Crystal & System & Theory & Shortest bond from adsorbate F to surface Zr [Å] & Largest change in C-F bond length on adsorption [Å] \\
\hline
CF4 adsorbed on hydroxylated monoclinic ZrO2(-111), with 4.5 bridging OH per nm² & coverage 0.75 per nm², intact & r2SCAN+rVV10 & 2.68 & 0.020 \\